{"formula": "aqueous-phase [HfF(OH)4(H2O)]−", "case": "octahedral, singlet", "xc": "B3LYP-D4/C-PCM with 12 explicit outer waters", "d_avg(Hf–F) [Å]": 2.083, "mean Hf–OH bond distance [Å]": 2.075, "mean hafnium–oxygen distance for inner-sphere water ligands [Å]": 2.306, "number of solute–H···OH₂ hydrogen bonds to the outer waters": 6, "number of solute–outer water hydrogen bonds with the solute as acceptor": 7}